Computed values

formula; space group; system; theory; remark; workfunction [eV]
MoNiSi; Pnma; (001) surface, 10.4 Å film; r2SCAN; -; 4.47
Mo5 Ta2; R-3m; (10-11) surface, thickness t = 3.8 Å; r2SCAN; -; 4.06
AuIn3; -; (100) film, about 10 Å thick, with Cu for the outermost In; LDA; doubtful: the cells may differ in a second way, such as a distortion that only some of them made, so their differences needn't come from the stated change; 4.42
Ni1 Y2 Zn1; -; (110)-oriented film, ca. 10 Å thick, outermost yttrium exchanged for scandium; r2SCAN; -; 3.55